β-trisilicon tetranitride, Ge substitutional on Si (GeSi), net spin 0 μB at charge 0 and 1 μB at charge -1
functional: HISS
remark: one charge is never the lowest (negative U); such values missed their lab check
vertical photoionization energy (electron release from charge -1): 2.06 eV
vertical emission energy if radiative (hole capture at charge -1): 4.56 eV